DFT results

CaCeEuYBi2Au2O12 [P1, triclinic] was studied in r2SCAN meta-GGA, where its density equals 8.18 g/cm³ and its cohesive energy equals 5.04 eV/atom.